Computed values

formula & symmetry & case & functional & theoretical E$_{g}$ [eV] \\
\hline
monoclinic MgAu$_{8}$Al$_{2}$ (100) surface & C2/m & film 13.8 angstroms in thickness & DFT-HSE06 & 0.00 \\
SrZnAsF & - & thin (100)-oriented layer, ca. 8 Å thick, outermost arsenic exchanged for antimony & DFT-PBEsol & 0.54 \\